Calculated properties

1. Mg4ZnO5 (R-3m), at 12 GPa: DFT-r2SCAN volumetric strain -5.852 %
2. rhombohedral VRuCoSi3 (R3m, rhombohedral), under 3 GPa pressure: DFT-r2SCAN volumetric strain -1.510 %
3. Ca3SSe2 (P-3m1), at 0.5 GPa: DFT-r2SCAN volumetric strain -0.875 %
4. tetragonal Ti2Pt2NiCuAl2 (P-4m2, tetragonal), under 2.5 GPa pressure: DFT-PBEsol volumetric strain -1.293 %
5. hexagonal NaAlPH (P6_3mc, hexagonal), under 7.5 GPa pressure: DFT-r2SCAN volumetric strain -13.20 %
6. tetragonal NaLi2BrI2 (I4/mmm, tetragonal), under 1 GPa pressure: DFT-r2SCAN volumetric strain -4.288 %
7. Cd4HgSe5 (R3m), at 4 GPa: DFT-HSE06 volumetric strain -6.563 %
8. Ge2MnSe4 (R-3m), at 2 GPa: r2SCAN+rVV10 volumetric strain -4.340 %